First-principles data

HSEsol gives MoTeS4 (P2/m) (+1% biaxial strain in the (100) plane) a largest spin moment on one atom of 1.862 μB.
r2SCAN+rVV10 gives Ba2IrNiO6 (Fm-3m) (+2% biaxial strain in the (001) plane) a largest spin moment on one atom of 1.757 μB, an energy relative to the unstrained cell of 7.224 meV/atom and a mean in-plane stress, positive in tension of 4.335 GPa.